Compound; Symmetry; Case; Theory; Cleaving energy [J m⁻²]
Sn2S3Se; Pmc21; sheet, 2 layers; PET-OMat-S+D3(BJ) (machine-learned potential); 0.34
S2Se4Sn3; Cm, #8; freestanding sheet, 2 monolayers; LDA; 0.21
lead bromide; P3m1, #156; freestanding sheet, 4 monolayers; r2SCAN+rVV10; 0.18
SbInSeTe2; R3m; sheet, 3 layers; PBE+D3(BJ); 0.49
Ga3S2Se; C2/m, #12; freestanding sheet, 2 monolayers; r2SCAN+rVV10; 0.26
1T-CCl2Sc2; P-3m1, #164; freestanding sheet, 2 monolayers; rVV10; 0.32
MoReSe4; C2/m; sheet, 2 layers; r2SCAN+rVV10; 0.40
boron nitride; Fmm2, #42; freestanding sheet, 2 monolayers; LDA; 0.15
3R-MoSSe; R3m; sheet, 2 layers; PET-OMat-S+D3(BJ) (machine-learned potential); 0.57
ordered InTe0.5Se0.5; Cm, #8; freestanding sheet, 1 monolayer; PET-MAD-S 1.6+D3(BJ) (machine-learned potential); 0.28
HfSSe; P2/m, #10; freestanding sheet, 2 monolayers; r2SCAN+D3(BJ); 0.34
HfS3SeSn; Cm, #8; freestanding sheet, 2 monolayers; rev-vdW-DF2; 0.37
MoNbS6W; Cm, #8; freestanding sheet, 2 monolayers; PBE+D3(BJ); 0.63
ordered W0.5Mo0.5Se2; Pm, #6; freestanding sheet, 1 monolayer; SevenNet-0+D3(BJ) (machine-learned potential); 0.55
MoS4Ta; Pmmn, #59; freestanding sheet, 2 monolayers; PBE+D3(BJ); 0.58
BiSSbTe2; R3m, #160; freestanding sheet, 1 monolayer; PBE+D3(BJ); 0.43
ordered Hf0.5Zr0.5SeTe; Pm, #6; freestanding sheet, 1 monolayer; PBE+D3(BJ); 0.47
TiS2; P-3m1; sheet, 4 layers; LDA; 0.40
ThTe2I2; C2/m; sheet, 1 layer; r2SCAN+D3(BJ); 0.22
SSeSn; C2/m, #12; freestanding sheet, 2 monolayers; PET-OMat-S+D3(BJ) (machine-learned potential); 0.35
Pt3Se4Te2; P3m1, #156; freestanding sheet, 2 monolayers; LDA; 0.61
MoO3-II; P21/m; sheet, 1 layer; rVV10; 0.42
ordered MoSe1.4Te0.6; Cm, #8; freestanding sheet, 1 monolayer; PBE+D3(BJ); 0.56
1T-HfS2; P-3m1; sheet, 3 layers; LDA; 0.20